First-principles data

Within HSE06//r2SCAN+rVV10, a rearranged form of amorphous Al2O3 with OH, after adsorbing 7.2 HF per nm² (1.11 nm² cell) (remark: a rebuilt layer, which a real surface needn't reach; one patch of a glass that a learned potential made) is found to have a valence-band maximum (VBM) of the upper half-slab on the absolute vacuum scale of -8.82 eV and a lowest unoccupied eigenvalue of the upper half of the slab, aligned to the vacuum level of -2.23 eV.